Computed values

* MnP-type PdSi (Pnma), -3.6% biaxial strain in the (100) plane: HSE03 near-Fermi-level density of states (DOS, window half-width ≈ 0.2 eV) 0.227 states/eV per atom, E(ε) − E(0) 36.59 meV per atom, average in-plane stress (tensile positive) -10.09 GPa
* Ca2PtPd (Fm-3m): HSE near-Fermi-level density of states (DOS, window half-width ≈ 0.2 eV) 0.232 states/eV per atom
* ordered Sr0.5Ca0.5Mg2SiSn (Amm2), constrained to the SrCaMg4Ga2Sn2 lattice: BEEF-vdW near-Fermi-level density of states (DOS, window half-width ≈ 0.2 eV) 0.401 states/eV per atom
* YCu4Zn2 (I4/mmm): MS0 near-Fermi-level density of states (DOS, window half-width ≈ 0.2 eV) 0.451 states/eV per atom
* ZrAuBr6 (P-1): rVV10 near-Fermi-level density of states (DOS, window half-width ≈ 0.2 eV) 0.580 states/eV per atom, modulus of rigidity (Hill average) 10.72 GPa, aggregate Young's modulus Y (VRH) 28.08 GPa, VRH Poisson's ratio 0.309
* Au2In (Fd-3m): r²SCAN (remark: doubtful) near-Fermi-level density of states (DOS, window half-width ≈ 0.2 eV) 0.429 states/eV per atom
* AgZr6Al (P4/mmm), constrained to the MgZr6Al lattice: r²SCAN near-Fermi-level density of states (DOS, window half-width ≈ 0.2 eV) 0.943 states/eV per atom
* MgMnNi4Au2N2 (I4/mmm), -2% (100) biaxial strain: vdW-DF-cx (remark: not the ground state) near-Fermi-level density of states (DOS, window half-width ≈ 0.2 eV) 0.511 states/eV per atom, spin polarisation near the Fermi level -1.11 %, largest on-site spin moment 3.058 μ_B
* HfTi2Te6 (P-31m), -2% (0001) biaxial strain: rev-vdW-DF2 near-Fermi-level density of states (DOS, window half-width ≈ 0.2 eV) 0.491 states/eV per atom
* Mo3RuN4 (P-3m1): r2SCAN-L near-Fermi-level density of states (DOS, window half-width ≈ 0.2 eV) 0.674 states/eV per atom
* CaZnSi3 (I4mm): r²SCAN near-Fermi-level density of states (DOS, window half-width ≈ 0.2 eV) 0.264 states/eV per atom, Drude ħω_p (rms average over x, y and z) 6.926 eV, free-carrier plasma energy in the ab plane 8.287 eV, bulk resistivity × MFP, directional mean 11.96 10⁻¹⁶ Ω m², basal-plane ρλ 8.590 10⁻¹⁶ Ω m²
* Ca4MgAg (P4/mmm): r²SCAN near-Fermi-level density of states (DOS, window half-width ≈ 0.2 eV) 0.906 states/eV per atom, Drude ħω_p (rms average over x, y and z) 4.543 eV, free-carrier plasma energy in the ab plane 4.637 eV, ωp ∥ c 4.348 eV, bulk resistivity × MFP, directional mean 14.61 10⁻¹⁶ Ω m², basal-plane ρλ 13.86 10⁻¹⁶ Ω m²
* PdAu4Sn (C2/m), +1.5% biaxial strain in the (010) plane: HSE near-Fermi-level density of states (DOS, window half-width ≈ 0.2 eV) 0.264 states/eV per atom
* ordered Hf1.5Zr0.5GaC (P3m1): SCAN near-Fermi-level density of states (DOS, window half-width ≈ 0.2 eV) 0.281 states/eV per atom
* NiBiTe (Pmn21): LDA near-Fermi-level density of states (DOS, window half-width ≈ 0.2 eV) 0.570 states/eV per atom
* Sc2SbTe (P4/mmm): GGA-PBEsol near-Fermi-level density of states (DOS, window half-width ≈ 0.2 eV) 0.479 states/eV per atom, average vF 5.502 10⁵ m/s, modulus of rigidity (Hill average) 39.36 GPa, aggregate Young's modulus Y (VRH) 99.91 GPa, Drude ħω_p (rms average over x, y and z) 4.155 eV, free-carrier plasma energy in the ab plane 4.115 eV